Simulation summary

Crystal  System  Theory  Remark  Result
amorphous indium gallium oxide with an atomic In:Ga ratio of 1:2  O atom (bonded to 2 In and 2 Ga at 1.91 to 2.39 Å), sample 3, generated by quenching, no defect introduced  HSE06 on r²SCAN geometries  such values missed their lab check; a learned potential made the glass  ¹⁷O quadrupole coupling constant (C_Q) 2.93 MHz
reaction Rh(C2H4)2(acac)* → Rh(CH3C(O)CHC(CH2)O)(C2H4)2* + H* on Rh(211) precovered with 4.5 Si per nm²  1.78 nm² cell, acac: acetylacetonate  rev-vdW-DF2  this method missed its lab check on clean surfaces' barriers; it binds differently on the clean surface  E_TS(covered) − E_TS(clean), both relative to the gas phase 0.08 eV
amorphous In-Ga-Zn-O (In:Ga:Zn = 4:1:1)  metal with a share of the trapped electrons at an O vacancy (charge 0)  LAK on r²SCAN geometries  such values missed their lab check; a learned potential made the glass; some sites aren't minima in HSE06  absolute ⁷¹Ga C_Q (mean of 8 sites where that metal is Ga) 16.8 MHz; minimum absolute ⁷¹Ga quadrupolar coupling constant C_Q among 8 sites where that atom is Ga 10.6 MHz; greatest absolute value of e²qQ/h (C_Q) for ⁷¹Ga among 8 such sites occupied by gallium 22.4 MHz; standard deviation (1σ) of the magnitude of the ⁷¹Ga quadrupolar coupling constant C_Q over 8 sites where that atom is Ga 4.3 MHz
amorphous In-Ga-Zn-O (In:Ga:Zn = 2:1:1)  O atom (bonded to 3 In and 1 Zn; 3.18 Å from the defect) at an O vacancy with one H 2.1 Å away (charge -1; as H on metal; the missing O was bonded to 2 Ga and 1 Zn; the metals nearest to the vacant site are Ga at 1.6 Å, Zn at 1.9 Å, Ga at 1.9 Å, Ga at 2.7 Å and Zn at 3.4 Å)  HSE06 on r²SCAN geometries  such values missed their lab check; a learned potential made the glass; it may ionize in a larger cell; metals trap two of the electrons, and in HSE06 such forms are almost never as stable as charge +1  ¹⁷O quadrupole coupling constant (C_Q) -3.00 MHz